Computed values

When PtLi2Ge in F-43m, cubic (pair: Ge Pt) is calculated with a learned potential, in random cells that it relaxed and DFT didn't, the MLIP ordering energy is 123 meV per atom.
We ran a learned potential, in random cells that it relaxed and DFT didn't on TaNb4Te4 in I4/m (pair: Nb Ta) and found that its MLIP ordering energy is 26 meV per atom.